We ran MACE-MPA-0 (machine-learned potential) on tetragonal ZrCo3Al2 [P4/mmm, #123] (remark: without LO-TO splitting) and found that its highest Γ-point phonon frequency is 337 cm-1.
We ran MACE-MPA-0 (machine-learned potential) on rhombohedral Co3Ge2Te2 [R-3m, #166] (remark: doubtful: it relaxed to a cell whose proportions differ from the given one's by over 8%; without LO-TO splitting) and found that its highest Γ-point phonon frequency is 287 cm-1.
When orthorhombic Ce2Ag2O2TeS [Imma, #74] is calculated with MACE-MPA-0 (machine-learned potential) (remark: without LO-TO splitting), the highest Γ-point phonon frequency is 418 cm-1.
We ran DFT-PBEsol on orthorhombic VRhCoIr [Pmmm, #47] (remark: without LO-TO splitting) and found that its highest Γ-point phonon frequency is 246 cm-1.
When hexagonal Nb4Zn3 [P6/mmm, #191] is calculated with PET-OMat-S (machine-learned potential) (remark: without LO-TO splitting), the highest Γ-point phonon frequency is 296 cm-1.
We ran SevenNet-l3i5 (machine-learned potential) on Na2Ag2GeSn [P-6m2] (remark: without LO-TO splitting) and found that its highest Γ-point phonon frequency is 202 cm-1.
We ran PET-OMat-S (machine-learned potential) on monoclinic MnAg10 [C2/m, #12] (remark: without LO-TO splitting) and found that its highest Γ-point phonon frequency is 158 cm-1.
We ran DFT-PBEsol on cubic Y2Si2O7 (yttrium disilicate) [Fd-3m, #227] (remark: without LO-TO splitting) and found that its highest Γ-point phonon frequency is 758 cm-1.
We ran rVV10 on monoclinic Mg2Pb4I11Br [Pm, #6] (remark: without LO-TO splitting) and found that its highest Γ-point phonon frequency is 234 cm-1.
We ran MACE-MPA-0+D3(BJ) (machine-learned potential) on rhombohedral KScC2O6 [R-3, #148] (remark: without LO-TO splitting) and found that its highest Γ-point phonon frequency is 1403 cm-1.
We ran MACE-MPA-0 (machine-learned potential) on Y2TiFe3Ge4 [C222] (remark: without LO-TO splitting) and found that its highest Γ-point phonon frequency is 227 cm-1.
When trigonal Ag8CuSb3 [P3m1, #156] is calculated with SevenNet-0 (machine-learned potential) (remark: without LO-TO splitting), the highest Γ-point phonon frequency is 188 cm-1.